Computed values

crystal & symmetry & case & theory & remark & result & observed \\
\hline
(010)-oriented monoclinic AlBN2 surface & Cm & 4.1 Å film & SevenNet-l3i5 (machine-learned potential) & - & surface energy 1.9 J/m² & - \\
monoclinic Ga3AlAs3Sb & Cm & - & GGA-PBEsol & - & energy of formation -0.3 eV per atom & - \\
trigonal Fe2VN3 & P3m1 & neutral C at an interstitial site, 24-atom cell, from the pure elements & GGA-PBEsol & doubtful & defect formation energy 2.8 eV & - \\
WNbTe4 & - & neutral Te vacancy defect (next to 1 Nb and 2 W) in a sheet, 36-atom cell, from the pure elements & GGA-PBEsol & - & defect formation energy 2.1 eV & - \\
(001)-oriented fcc elemental iron surface & Fm-3m & 14.0 Å film & GGA-PBEsol & not the ground state & net moment 2.4 μB per atom & - \\
(100)-oriented anatase titanium(IV) oxide surface & - & 5.7 Å film & HSEsol & - & ionization potential 8.0 eV & TiO2 (anatase, I41/amd): ionisation energy = 7.3 eV (valence band maximum relative to vacuum) \\
(010)-oriented orthorhombic TiMo surface & Cmmm & 7.0 Å film & SevenNet-0 (machine-learned potential) & - & surface energy 2.5 J/m² & - \\
Ta2V3Si & P63/mmc & (10-10) surface, 4.3 Å film & GGA-PBE & - & surface energy 2.9 J/m² & - \\
(110)-oriented zinc-blende cadmium monosulfide surface & F-43m & 10.3 Å film & HSE06@PBE & - & electron affinity 4.1 eV & CdS (P63mc): electron affinity = 4.5 eV \\
beta-trisilicon tetranitride & P63/m & substitutional C impurity at the N site (site 2 of 2), 1 in 16 & GGA-PBEsol & doubtful: it includes the strain energy of another functional's geometry & substitution energy 3.7 eV & - \\
CuPt-ordered InGaSb2 & R3m & Zn substituting for In, under -1.5% of biaxial strain in the (0001) plane ({111} on the underlying cubic axes), 25% Zn & revTPSS & - & calculated gap between filled and empty levels 0.000 eV & - \\
AlSb & F-43m & - & SevenNet-l3i5+D3(BJ) (machine-learned potential) & - & energy of formation -0.1 eV per atom & formation enthalpy = -50.2 kJ/mol (cubic, 298 K) \\
Sn2NBr & - & free-standing 2D crystal & HSEsol & - & ionization potential 5.8 eV & - \\
(001)-oriented diamond-cubic germanium surface & - & 8.5 Å film, hydrogen-capped & PET-OMat-S (machine-learned potential) & - & surface energy relative to the bulk and H2 molecules 0.471 J/m² & - \\
hcp hafnium metal & P63/mmc & - & PW91 & - & density of states within about 0.2 eV of the Fermi level 0.801 states/eV per atom; mean Fermi velocity 3.956 10⁵ m/s & - \\
triclinic Ta6NbSbN8O8 & P1 & - & SevenNet-l3i5+D3(BJ) (machine-learned potential) & - & bulk modulus 205 GPa & - \\
InGa2AsSb2 & P3m1 & (11-20) surface, 6.5 Å film & SevenNet-0 (machine-learned potential) & - & surface energy 0.4 J/m² & - \\
orthorhombic PtNiAl2 & Pmn21 & substitutional Ga impurity at the Ni site, 12.5% Ga & GGA-PBEsol & - & lattice constant a 4.135 Å; lattice constant b 5.185 Å; lattice constant c 5.172 Å; mean distance from the doped site to its 11 nearest neighbours 2.707 Å; change in volume per atom 1.873 % & - \\
monoclinic MgHfRe2Fe2 & Pm & - & MACE-MPA-0 (machine-learned potential) & - & bulk modulus 165 GPa & - \\
rhombohedral bismuth(III) iodide & - & free-standing 2D crystal, 1 layer & PBEsol+D3(BJ) & - & electron affinity 3.7 eV & - \\
orthorhombic TiTaWMo & Cmm2 & - & SevenNet-l3i5 (machine-learned potential) & - & energy of formation -0.1 eV per atom & - \\
monoclinic Ti3MoCN & C2 & - & GGA-PBE & - & lattice constant a 5.948 Å; lattice constant b 8.739 Å; lattice constant c 4.149 Å; density 5.703 g/cm³; mean distance to the nearest neighbour 2.052 Å; mean distance from Mo to its 3 nearest neighbours 2.074 Å & - \\
trigonal Al2BAs3 & P3m1 & substitutional P impurity at the As site (next to 1 B), 1 in 12 & r²SCAN+D3(BJ) & - & calculated widest gap near the Fermi level 0.774 eV; calculated gap between filled and empty levels 0.774 eV & - \\
HfTaC2 & R-3m & W substituting for Ta, 14.3% W & GGA-PBE & - & density of states within about 0.4 eV of the Fermi level 0.285 states/eV per atom & - \\